{"formula": "Mn2CuCoGe2", "sg": "P-6m2", "case": "uniaxial strain ∥ [1-100]: +0.8%", "xc": "DFT-PBE", "mean transverse strain [%]": -0.255}
{"formula": "LiNbO3-type magnesium metasilicate", "case": "uniaxial strain ∥ [1-100]: -1.6%", "xc": "DFT-PBEsol", "mean transverse strain [%]": 0.419}
{"formula": "FeCo9", "sg": "P-6m2", "case": "uniaxial strain ∥ [1-100]: +4.5%", "xc": "DFT-PBE", "mean transverse strain [%]": -1.272}
{"formula": "hcp hafnium", "case": "uniaxial strain ∥ [11-20]: +1%", "xc": "DFT-r2SCAN", "mean transverse strain [%]": -0.276}
{"formula": "Zr10CrSb5", "sg": "I422", "case": "uniaxial strain ∥ [110]: +1%", "xc": "DFT-PBEsol", "mean transverse strain [%]": -0.256}
{"formula": "AgCuAl", "sg": "P3m1", "case": "uniaxial strain ∥ [0001]: +1.2%", "xc": "DFT-PBEsol", "mean transverse strain [%]": -0.343}
{"formula": "ScBi2FeO6", "sg": "R3", "case": "uniaxial strain ∥ [0001]: +2.4%", "xc": "DFT-PBEsol", "mean transverse strain [%]": -0.404}
{"formula": "Ba2TiVO6", "sg": "P4/mmm", "case": "uniaxial strain ∥ [001]: +3%", "xc": "DFT-r2SCAN", "mean transverse strain [%]": -0.811}
{"formula": "NbMoS4", "sg": "P-6m2", "case": "uniaxial strain ∥ [11-20]: -1.5%", "xc": "PBE+D3(BJ)", "mean transverse strain [%]": 0.275}
{"formula": "WC-type VN", "sg": "P-6m2", "case": "+2% uniaxial strain along [1-100]", "xc": "DFT-PBEsol", "mean transverse strain [%]": -0.376}
{"formula": "TaCo6Ge6", "sg": "P6/mmm", "case": "uniaxial strain ∥ [1-100]: -2%", "xc": "DFT-PBE", "mean transverse strain [%]": 0.476}
{"formula": "Tl-2201", "sg": "I4/mmm", "case": "uniaxial strain ∥ [110]: +3%", "xc": "DFT-PBE", "mean transverse strain [%]": -0.780}
{"formula": "CoNiAl", "sg": "I4mm", "case": "uniaxial strain ∥ [110]: -1.5%", "xc": "DFT-PBE", "mean transverse strain [%]": 0.514}
{"formula": "Si2GeSn", "sg": "P3m1", "case": "uniaxial strain ∥ [11-20]: +1.5%", "xc": "DFT-PBE", "mean transverse strain [%]": -0.280}
{"formula": "molybdenum phosphide", "sg": "P6_3/mmc", "case": "uniaxial strain ∥ [1-100]: +3%", "xc": "DFT-PBEsol", "mean transverse strain [%]": -0.722}
{"formula": "NiAgIn", "sg": "P3m1", "case": "+1% uniaxial strain along [1-100]", "xc": "DFT-PBEsol", "mean transverse strain [%]": -0.455}
{"formula": "copper gallium diselenide", "sg": "P4/mmm", "case": "uniaxial strain ∥ [001]: -3%", "xc": "DFT-PBEsol", "remark": "doubtful", "mean transverse strain [%]": 0.666}
{"formula": "Li3Fe3TeO8", "sg": "R-3m", "case": "uniaxial strain ∥ [0001]: +0.8%", "xc": "DFT-PBEsol", "mean transverse strain [%]": -0.094}
{"formula": "gallium antimonide", "sg": "I-4m2", "case": "uniaxial strain ∥ [110]: -1.5%", "xc": "DFT-PBEsol", "mean transverse strain [%]": 0.312}
{"formula": "Cs4BaBr6", "sg": "R-3c", "case": "uniaxial strain ∥ [11-20]: +3.6%", "xc": "DFT-PBE", "mean transverse strain [%]": -1.009}
{"formula": "monoclinic copper(II) fluoride", "case": "uniaxial strain ∥ [001]: -3%", "xc": "DFT-PBE", "remark": "not the ground state; doubtful", "mean transverse strain [%]": 1.574}
{"formula": "ZrMoN2", "sg": "P-3m1", "case": "uniaxial strain ∥ [1-100]: +1%", "xc": "DFT-PBE", "mean transverse strain [%]": -0.233}
{"formula": "Rb2PdAgF6", "sg": "I4/mmm", "case": "-1% uniaxial strain along [001]", "xc": "DFT-PBEsol", "mean transverse strain [%]": 0.269}
{"formula": "CuGeSb2Te5", "sg": "P3m1", "case": "uniaxial strain ∥ [1-100]: -1.5%", "xc": "rev-vdW-DF2", "mean transverse strain [%]": 0.589}